formula	space group	method	result
CaPdTe	P63/mmc	r2SCAN	mean Bader basin volume (Ca) 14.3 Å³; mean Bader basin volume (Pd) 24.7 Å³; mean Bader basin volume (Te) 33.3 Å³
NiAlF5	Immm	r²SCAN+U	mean Bader basin volume (Ni) 9.5 Å³; mean Bader basin volume (Al) 2.9 Å³; mean Bader basin volume (F) 13.4 Å³